Crystal & Space group & Functional & Pu–O nearest-neighbor distance [angstrom] & Sr–O nearest-neighbor distance [angstrom] \\
\hline
hexagonal Sr$_5$Pu$_3$O$_{12}$ & P$\bar{6}$2m, #189 & r²SCAN & 2.08 & 2.47 \\